DFT results

r2SCAN+U gives GaV2O5 [#2] a maximum local magnetic moment of 1.51 μ_B, a magnetisation μ0M of 0.00 T and an energy of the lowest non-ferromagnetic order relative to the ferromagnetic state of -6.1 meV per magnetic atom.

r2SCAN meta-GGA gives Y6SbP4 [#63] (remark: the magnetic order is undecided) a maximum local magnetic moment of 0.07 μ_B, a magnetisation μ0M of 0.03 T and an absolute DOS spin polarization at EF of 20 %.

r2SCAN+U gives ZnNi4O8 [#166] a maximum local magnetic moment of 1.68 μ_B, a magnetisation μ0M of 0.00 T and an energy of the lowest non-ferromagnetic order relative to the ferromagnetic state of -11 meV per magnetic atom.

r2SCAN+rVV10 gives monoclinic VTe2 (remark: the magnetic order is undecided) a maximum local magnetic moment of 1.78 μ_B, a magnetisation μ0M of 0.22 T, an absolute DOS spin polarization at EF of 48 % and an energy of the lowest non-ferromagnetic order relative to the ferromagnetic state of 3.4 meV per magnetic atom.

r2SCAN+U predicts that NaMnVO4 [#62] has a maximum local magnetic moment of 4.13 μ_B, a magnetisation μ0M of 0.00 T and an energy of the lowest non-ferromagnetic order relative to the ferromagnetic state of -5 meV per magnetic atom.

r2SCAN meta-GGA predicts that NiRh2Te4 [#12] has a maximum local magnetic moment of 0.54 μ_B, a magnetisation μ0M of 0.00 T, an absolute DOS spin polarization at EF of 0.00 % and an energy of the lowest non-ferromagnetic order relative to the ferromagnetic state of -9 meV per magnetic atom.

r2SCAN meta-GGA predicts that CdZnMnTe3 [Imm2] has a maximum local magnetic moment of 4.35 μ_B, a magnetisation μ0M of 0.00 T and an energy of the lowest non-ferromagnetic order relative to the ferromagnetic state of -57 meV per magnetic atom.

HSE06 hybrid DFT gives hexagonal FeInO3 a maximum local magnetic moment of 3.88 μ_B, a magnetisation μ0M of 0.00 T and an energy of the lowest non-ferromagnetic order relative to the ferromagnetic state of -179 meV per magnetic atom.